## HfO2(-111) (monoclinic, chlorinated surface, 9.2 Cl/nm²), top Hf atom (originally bonded to 4 O and 3 Cl) carrying 1 CH3 (the surface has 1 Cl fewer), 1.31 nm² cell
r2SCAN+rVV10 results
remark: includes the strain of a crowded layer
Bader partial charge on the hafnium atom: 2.40 e
total ligand charge by Bader partitioning: -0.46 e
outward relaxation of the Hf atom: 2.89 Å
shortest bond length between the Hf atom and the surface: 2.40 Å
remaining back-bond count of the Hf atom to the surface: 4